Simulation summary

3-atom Ag cluster on the bare TiN(100) surface, lowest in energy among the flat-lying isomers by r²SCAN+rVV10 -> shortest Ag-Ag internuclear distance in the cluster 2.64 angstrom, shortest interatomic distance to N in the surface 2.40 angstrom, total Bader charge of the cluster -0.54 e, cluster-projected net spin moment, Hirshfeld scheme 0.0 μ_B, energy to detach the cluster from the support with its shape held frozen (positive if bound) 3.26 eV
3-atom Ag cluster on the bare GaAs(110) surface, lowest in energy among the flat-lying isomers by r²SCAN+rVV10 (remark: the program warned about an electronic state) -> shortest Ag-Ag internuclear distance in the cluster 2.75 angstrom, shortest interatomic distance to Ga in the surface 2.57 angstrom, total Bader charge of the cluster 0.13 e, cluster-projected net spin moment, Hirshfeld scheme 0.3 μ_B, energy to detach the cluster from the support with its shape held frozen (positive if bound) 4.33 eV
5-atom Ag cluster on the bare InP(110) surface, minimum-energy piled-up or vertical arrangement by r²SCAN+rVV10 -> shortest Ag-Ag internuclear distance in the cluster 2.66 angstrom, shortest interatomic distance to P in the surface 2.39 angstrom, total Bader charge of the cluster 0.13 e, cluster-projected net spin moment, Hirshfeld scheme 0.4 μ_B, energy to detach the cluster from the support with its shape held frozen (positive if bound) 5.49 eV
Ag 5-mer on Si(111) with a complete CH₃ termination of one CH₃ on every top Si atom, lowest in energy among the flat-lying isomers by r²SCAN+rVV10 (remark: the program warned about an electronic state) -> shortest Ag-Ag internuclear distance in the cluster 2.65 angstrom, shortest interatomic distance to H in the surface 2.68 angstrom, total Bader charge of the cluster 0.05 e, cluster-projected net spin moment, Hirshfeld scheme 0.8 μ_B, energy to detach the cluster from the support with its shape held frozen (positive if bound) 0.81 eV
a 6-atom Ag cluster on monolayer 1T-HfS2, lowest flat-lying form by r²SCAN+rVV10 -> shortest Ag-Ag internuclear distance in the cluster 2.68 angstrom, shortest interatomic distance to S in the surface 2.54 angstrom, total Bader charge of the cluster 0.67 e, cluster-projected net spin moment, Hirshfeld scheme 0.0 μ_B, energy to detach the cluster from the support with its shape held frozen (positive if bound) 2.37 eV
silver cluster containing 5 atoms, supported on copper(100), lowest in energy among the flat-lying isomers by r²SCAN+rVV10 -> shortest Ag-Ag internuclear distance in the cluster 2.72 angstrom, shortest interatomic distance to Cu in the surface 2.54 angstrom, total Bader charge of the cluster -0.31 e, cluster-projected net spin moment, Hirshfeld scheme 0.0 μ_B, energy to detach the cluster from the support with its shape held frozen (positive if bound) 9.19 eV
Ag_2 on clean W-terminated WC(0001), lowest in energy among the flat-lying isomers by r²SCAN+rVV10 -> shortest Ag-Ag internuclear distance in the cluster 2.90 angstrom, shortest interatomic distance to W in the surface 2.75 angstrom, total Bader charge of the cluster -0.45 e, cluster-projected net spin moment, Hirshfeld scheme 0.0 μ_B, energy to detach the cluster from the support with its shape held frozen (positive if bound) 4.63 eV
adsorbed silver cluster of 3 atoms on single-layer WSe₂, lowest in energy among the flat-lying isomers by r²SCAN+rVV10 -> shortest Ag-Ag internuclear distance in the cluster 2.64 angstrom, shortest interatomic distance to Se in the surface 2.88 angstrom, total Bader charge of the cluster 0.35 e, cluster-projected net spin moment, Hirshfeld scheme 0.4 μ_B, energy to detach the cluster from the support with its shape held frozen (positive if bound) 1.32 eV
a 2-atom Ag cluster on bare GaN(10-10), lowest flat-lying form by r²SCAN+rVV10 -> shortest Ag-Ag internuclear distance in the cluster 2.65 angstrom, shortest interatomic distance to N in the surface 2.29 angstrom, total Bader charge of the cluster 0.18 e, cluster-projected net spin moment, Hirshfeld scheme 0.0 μ_B, energy to detach the cluster from the support with its shape held frozen (positive if bound) 2.69 eV
a 3-atom Ag cluster on bare α-Al2O3(0001), lowest heaped or upright form by r²SCAN+rVV10 -> shortest Ag-Ag internuclear distance in the cluster 2.61 angstrom, shortest interatomic distance to O in the surface 2.32 angstrom, total Bader charge of the cluster 0.02 e, cluster-projected net spin moment, Hirshfeld scheme 0.7 μ_B, energy to detach the cluster from the support with its shape held frozen (positive if bound) 2.34 eV
a 3-atom Ag cluster on 4H-SiC(0001), with one H on each top Si atom, lowest heaped or upright form by r²SCAN+rVV10 -> shortest Ag-Ag internuclear distance in the cluster 2.61 angstrom, shortest interatomic distance to H in the surface 1.97 angstrom, total Bader charge of the cluster 0.14 e, cluster-projected net spin moment, Hirshfeld scheme 0.5 μ_B, energy to detach the cluster from the support with its shape held frozen (positive if bound) 0.92 eV
cluster of 2 Ag atoms on graphene, lowest in energy among the flat-lying isomers by r²SCAN+rVV10 -> shortest Ag-Ag internuclear distance in the cluster 2.54 angstrom, shortest interatomic distance to C in the surface 3.21 angstrom, total Bader charge of the cluster 0.04 e, cluster-projected net spin moment, Hirshfeld scheme 0.0 μ_B, energy to detach the cluster from the support with its shape held frozen (positive if bound) 0.42 eV
2-atom Ag cluster on the bare ZrN(100) surface, minimum-energy piled-up or vertical arrangement by r²SCAN+rVV10 (remark: the program warned about an electronic state) -> shortest Ag-Ag internuclear distance in the cluster 2.53 angstrom, shortest interatomic distance to N in the surface 2.16 angstrom, total Bader charge of the cluster -0.36 e, cluster-projected net spin moment, Hirshfeld scheme 0.0 μ_B, energy to detach the cluster from the support with its shape held frozen (positive if bound) 1.78 eV
a 5-atom Ag cluster on α-cristobalite SiO2(101) with 4.9 single silanols per nm², lowest flat-lying form by r²SCAN+rVV10 (remark: the flat form isn't level) -> shortest Ag-Ag internuclear distance in the cluster 2.66 angstrom, shortest interatomic distance to H in the surface 2.33 angstrom, total Bader charge of the cluster 0.15 e, cluster-projected net spin moment, Hirshfeld scheme 0.8 μ_B, energy to detach the cluster from the support with its shape held frozen (positive if bound) 1.41 eV
silver cluster containing 5 atoms, supported on tungsten(110), minimum-energy piled-up or vertical arrangement by r²SCAN+rVV10 -> shortest Ag-Ag internuclear distance in the cluster 2.67 angstrom, shortest interatomic distance to W in the surface 2.71 angstrom, total Bader charge of the cluster -0.77 e, cluster-projected net spin moment, Hirshfeld scheme 0.0 μ_B, energy to detach the cluster from the support with its shape held frozen (positive if bound) 9.37 eV
2-atom Ag cluster on Ru(0001), with a full layer of H in fcc hollows, minimum-energy piled-up or vertical arrangement by r²SCAN+rVV10 -> shortest Ag-Ag internuclear distance in the cluster 2.57 angstrom, shortest interatomic distance to H in the surface 2.14 angstrom, total Bader charge of the cluster 0.09 e, cluster-projected net spin moment, Hirshfeld scheme 0.0 μ_B, energy to detach the cluster from the support with its shape held frozen (positive if bound) 1.45 eV
silver cluster containing 5 atoms, supported on iridium(111), minimum-energy piled-up or vertical arrangement by r²SCAN+rVV10 -> shortest Ag-Ag internuclear distance in the cluster 2.76 angstrom, shortest interatomic distance to Ir in the surface 2.75 angstrom, total Bader charge of the cluster 0.56 e, cluster-projected net spin moment, Hirshfeld scheme 0.0 μ_B, energy to detach the cluster from the support with its shape held frozen (positive if bound) 8.78 eV
Ag3 on S-deficient monolayer MoS₂ (freestanding, one S vacancy per 16 top S sites), lowest in energy among the flat-lying isomers by r²SCAN+rVV10 (remark: the flat form isn't level) -> shortest Ag-Ag internuclear distance in the cluster 2.63 angstrom, shortest interatomic distance to S in the surface 2.71 angstrom, total Bader charge of the cluster 0.31 e, cluster-projected net spin moment, Hirshfeld scheme 0.1 μ_B, energy to detach the cluster from the support with its shape held frozen (positive if bound) 3.66 eV
3-atom Ag cluster on the bare TiC(100) surface, minimum-energy piled-up or vertical arrangement by r²SCAN+rVV10 -> shortest Ag-Ag internuclear distance in the cluster 2.65 angstrom, shortest interatomic distance to C in the surface 2.16 angstrom, total Bader charge of the cluster 0.13 e, cluster-projected net spin moment, Hirshfeld scheme 0.0 μ_B, energy to detach the cluster from the support with its shape held frozen (positive if bound) 4.00 eV
ZnO(101̄0)-supported Ag_4 (clean surface, wurtzite phase), lowest in energy among the flat-lying isomers by r²SCAN+rVV10 -> shortest Ag-Ag internuclear distance in the cluster 2.63 angstrom, shortest interatomic distance to O in the surface 2.27 angstrom, total Bader charge of the cluster 0.44 e, cluster-projected net spin moment, Hirshfeld scheme 0.0 μ_B, energy to detach the cluster from the support with its shape held frozen (positive if bound) 4.15 eV
silver cluster containing 6 atoms, supported on tantalum(110), lowest in energy among the flat-lying isomers by r²SCAN+rVV10 -> shortest Ag-Ag internuclear distance in the cluster 2.91 angstrom, shortest interatomic distance to Ta in the surface 2.72 angstrom, total Bader charge of the cluster -2.24 e, cluster-projected net spin moment, Hirshfeld scheme 0.0 μ_B, energy to detach the cluster from the support with its shape held frozen (positive if bound) 12.98 eV
silver cluster containing 6 atoms, supported on platinum(111), minimum-energy piled-up or vertical arrangement by r²SCAN+rVV10 (remark: the program warned about an electronic state) -> shortest Ag-Ag internuclear distance in the cluster 2.66 angstrom, shortest interatomic distance to Pt in the surface 2.68 angstrom, total Bader charge of the cluster 0.94 e, cluster-projected net spin moment, Hirshfeld scheme 0.0 μ_B, energy to detach the cluster from the support with its shape held frozen (positive if bound) 9.68 eV